DFT results

Crystal	Space group	Theory	Result
Au5GaBi	P4/mmm	r²SCAN	unsigned quadrupole coupling constant (QCC) of Bi 235 MHz; maximum bismuth nuclear quadrupole resonance (NQR) frequency 39.2 MHz
GdPtGe	Pnma	r²SCAN	unsigned quadrupole coupling constant (QCC) of Ge 31.9 MHz; maximum germanium nuclear quadrupole resonance (NQR) frequency 5.32 MHz
hexagonal Ta2Mn3Al	P6_3/mmc	r²SCAN	unsigned quadrupole coupling constant (QCC) of Mn 23.2 MHz; maximum manganese nuclear quadrupole resonance (NQR) frequency 6.96 MHz; principal EFG component V_zz at the Al site -1.41 ×10²¹ V/m²; Al quadrupolar asymmetry parameter η_Q 0.10; unsigned quadrupole coupling constant (QCC) of Al 5.00 MHz; maximum aluminum nuclear quadrupole resonance (NQR) frequency 1.50 MHz
triclinic SrZr(PO4)2	P-1	r²SCAN	unsigned quadrupole coupling constant (QCC) of Zr 25.5 MHz; maximum zirconium nuclear quadrupole resonance (NQR) frequency 7.43 MHz
monoclinic CsLiCoBr4	P2_1/m	r²SCAN+U+rVV10	unsigned quadrupole coupling constant (QCC) of Li 0.011 MHz; maximum lithium nuclear quadrupole resonance (NQR) frequency 0.006 MHz; principal EFG component V_zz at the Co site 0.65 ×10²¹ V/m²; Co quadrupolar asymmetry parameter η_Q 0.97; unsigned quadrupole coupling constant (QCC) of Co 6.65 MHz; maximum cobalt nuclear quadrupole resonance (NQR) frequency 1.28 MHz
triclinic CuC4N10H10Br2	P-1	r²SCAN+rVV10	unsigned quadrupole coupling constant (QCC) of Br 193 MHz; maximum bromine nuclear quadrupole resonance (NQR) frequency 97.3 MHz
rhombohedral Ca2LaZn9	R-3m	r²SCAN	unsigned quadrupole coupling constant (QCC) of La 30.3 MHz; maximum lanthanum nuclear quadrupole resonance (NQR) frequency 6.49 MHz
monoclinic CaLaCrTaO6	Pc	r²SCAN+U	unsigned quadrupole coupling constant (QCC) of La 51.2 MHz; maximum lanthanum nuclear quadrupole resonance (NQR) frequency 10.2 MHz; principal EFG component V_zz at the Cr site -3.07 ×10²¹ V/m²; Cr quadrupolar asymmetry parameter η_Q 0.34; unsigned quadrupole coupling constant (QCC) of Cr 11.1 MHz; maximum chromium nuclear quadrupole resonance (NQR) frequency 5.67 MHz
monoclinic Rb2VCl4F2	C2/m	r²SCAN+U+rVV10	unsigned quadrupole coupling constant (QCC) of V 0.755 MHz; maximum vanadium nuclear quadrupole resonance (NQR) frequency 0.153 MHz; principal EFG component V_zz at the F site 4.31 ×10²¹ V/m²; F quadrupolar asymmetry parameter η_Q 0.07
orthorhombic BaAu2Ga	Pmmn	r²SCAN	unsigned quadrupole coupling constant (QCC) of Ga 7.30 MHz; maximum gallium nuclear quadrupole resonance (NQR) frequency 4.17 MHz
tetragonal TaVCo2	P4/mmm	r²SCAN	unsigned quadrupole coupling constant (QCC) of V 1.08 MHz; maximum vanadium nuclear quadrupole resonance (NQR) frequency 0.231 MHz; principal EFG component V_zz at the Co site -0.26 ×10²¹ V/m²; Co quadrupolar asymmetry parameter η_Q 0.00; unsigned quadrupole coupling constant (QCC) of Co 2.61 MHz; maximum cobalt nuclear quadrupole resonance (NQR) frequency 0.559 MHz
orthorhombic BaLa2In2S7	Pbam	r²SCAN	unsigned quadrupole coupling constant (QCC) of La 41.5 MHz; maximum lanthanum nuclear quadrupole resonance (NQR) frequency 8.21 MHz; principal EFG component V_zz at the In site 5.92 ×10²¹ V/m²; In quadrupolar asymmetry parameter η_Q 0.63; unsigned quadrupole coupling constant (QCC) of In 111 MHz; maximum indium nuclear quadrupole resonance (NQR) frequency 17.8 MHz
orthorhombic potassium pentafluorobismuthate(III)	Pnma	r²SCAN	unsigned quadrupole coupling constant (QCC) of Bi 106 MHz; maximum bismuth nuclear quadrupole resonance (NQR) frequency 16.7 MHz
Ca2Au4Ga3Sb	P-4m2	r²SCAN	unsigned quadrupole coupling constant (QCC) of Sb 105 MHz; maximum antimony nuclear quadrupole resonance (NQR) frequency 31.6 MHz
trigonal V4CP2N	P-3m1	r²SCAN	unsigned quadrupole coupling constant (QCC) of N 0.120 MHz; maximum nitrogen nuclear quadrupole resonance (NQR) frequency 0.090 MHz
orthorhombic ZrCoAs	Pnma	r²SCAN	unsigned quadrupole coupling constant (QCC) of Co 16.8 MHz; maximum cobalt nuclear quadrupole resonance (NQR) frequency 3.56 MHz; principal EFG component V_zz at the As site 7.11 ×10²¹ V/m²; As quadrupolar asymmetry parameter η_Q 0.07; unsigned quadrupole coupling constant (QCC) of As 53.5 MHz; maximum arsenic nuclear quadrupole resonance (NQR) frequency 26.8 MHz
monoclinic VMo2Te6	C2/m	r²SCAN+rVV10	unsigned quadrupole coupling constant (QCC) of Mo 3.70 MHz; maximum molybdenum nuclear quadrupole resonance (NQR) frequency 0.995 MHz
orthorhombic MoAlB4	Immm	r²SCAN	unsigned quadrupole coupling constant (QCC) of Al 3.37 MHz; maximum aluminum nuclear quadrupole resonance (NQR) frequency 0.982 MHz; principal EFG component V_zz at the B site 0.97 ×10²¹ V/m²; B quadrupolar asymmetry parameter η_Q 0.47; unsigned quadrupole coupling constant (QCC) of B 0.957 MHz; maximum boron nuclear quadrupole resonance (NQR) frequency 0.496 MHz
CuMnTe3	P-1	r²SCAN	unsigned quadrupole coupling constant (QCC) of Mn 9.36 MHz; maximum manganese nuclear quadrupole resonance (NQR) frequency 2.64 MHz
tetragonal LaNi4P2	P4_2/mnm	r²SCAN	unsigned quadrupole coupling constant (QCC) of Ni 10.7 MHz; maximum nickel nuclear quadrupole resonance (NQR) frequency 5.50 MHz; principal EFG component V_zz at the P site -3.89 ×10²¹ V/m²; P quadrupolar asymmetry parameter η_Q 0.97
ZrTi2Pd	P4/mmm	r²SCAN	unsigned quadrupole coupling constant (QCC) of Ti 9.83 MHz; maximum titanium nuclear quadrupole resonance (NQR) frequency 2.11 MHz; principal EFG component V_zz at the Pd site -6.02 ×10²¹ V/m²; Pd quadrupolar asymmetry parameter η_Q 0.00; unsigned quadrupole coupling constant (QCC) of Pd 96.0 MHz; maximum palladium nuclear quadrupole resonance (NQR) frequency 28.8 MHz
rhombohedral Nb2V3Ga	R-3m	r²SCAN	unsigned quadrupole coupling constant (QCC) of V 3.97 MHz; maximum vanadium nuclear quadrupole resonance (NQR) frequency 0.849 MHz; principal EFG component V_zz at the Ga site -4.36 ×10²¹ V/m²; Ga quadrupolar asymmetry parameter η_Q 0.00; unsigned quadrupole coupling constant (QCC) of Ga 18.0 MHz; maximum gallium nuclear quadrupole resonance (NQR) frequency 9.02 MHz
Ba2Pt4GeAs3	P-4m2	r²SCAN	unsigned quadrupole coupling constant (QCC) of Ge 47.8 MHz; maximum germanium nuclear quadrupole resonance (NQR) frequency 7.96 MHz
SrBi	P4/mmm	r²SCAN+rVV10	unsigned quadrupole coupling constant (QCC) of Bi 786 MHz; maximum bismuth nuclear quadrupole resonance (NQR) frequency 131 MHz
V2Pd8Sb	C2/m	r²SCAN	unsigned quadrupole coupling constant (QCC) of Sb 120 MHz; maximum antimony nuclear quadrupole resonance (NQR) frequency 32.9 MHz
monoclinic C5H4ClNO2	P2_1/c	r²SCAN+rVV10	unsigned quadrupole coupling constant (QCC) of Cl 71.5 MHz; maximum chlorine nuclear quadrupole resonance (NQR) frequency 35.9 MHz
CoGaCrO4	P4122	r²SCAN+U	unsigned quadrupole coupling constant (QCC) of Ga 8.18 MHz; maximum gallium nuclear quadrupole resonance (NQR) frequency 4.09 MHz; principal EFG component V_zz at the Cr site -1.40 ×10²¹ V/m²; Cr quadrupolar asymmetry parameter η_Q 0.03; unsigned quadrupole coupling constant (QCC) of Cr 5.07 MHz; maximum chromium nuclear quadrupole resonance (NQR) frequency 2.54 MHz
PbSn2As2	R-3m	r²SCAN+rVV10	unsigned quadrupole coupling constant (QCC) of As 1.20 MHz; maximum arsenic nuclear quadrupole resonance (NQR) frequency 0.602 MHz
hexagonal La3Pd3Au2	P-62m	r²SCAN	unsigned quadrupole coupling constant (QCC) of Pd 331 MHz; maximum palladium nuclear quadrupole resonance (NQR) frequency 94.2 MHz
rhombohedral BaMg2Au2Sn2	R-3m	r²SCAN	unsigned quadrupole coupling constant (QCC) of Mg 4.59 MHz; maximum magnesium nuclear quadrupole resonance (NQR) frequency 1.38 MHz; principal EFG component V_zz at the Sn site -4.99 ×10²¹ V/m²; Sn quadrupolar asymmetry parameter η_Q 0.00
trigonal Tl3MnV2F9	P-3m1	r²SCAN+U	unsigned quadrupole coupling constant (QCC) of V 0.020 MHz; maximum vanadium nuclear quadrupole resonance (NQR) frequency 0.004 MHz
monoclinic SrMg2Bi2	C2/m	r²SCAN+rVV10	unsigned quadrupole coupling constant (QCC) of Mg 1.83 MHz; maximum magnesium nuclear quadrupole resonance (NQR) frequency 0.544 MHz; principal EFG component V_zz at the Bi site 14.1 ×10²¹ V/m²; Bi quadrupolar asymmetry parameter η_Q 0.36; unsigned quadrupole coupling constant (QCC) of Bi 144 MHz; maximum bismuth nuclear quadrupole resonance (NQR) frequency 23.8 MHz